Simulation summary

reaction Ru(cymene)* → Ru(cyclo[C(CH(CH3)2)CHCHC(CH2)CHCH])* + H* on Ru(0001), cymene: p-cymene | rev-vdW-DF2 | C-H distance in the transition state (breaking bond): 1.57 Å | magnitude of the transition state's imaginary frequency (rigid slab): 959 cm-1 | net Bader charge on the adsorbate in the transition state: 0.08 e | zero-point correction to the forward barrier: -0.17 eV